Simulation summary

According to HSE06, Al1 Mo1 Ti1 W1(110) surface (F-43m, No. 216) (6.6 Å film) (remark: doubtful: it includes the strain energy of another functional's geometry) has a γ_surf of 2.46 J/m2.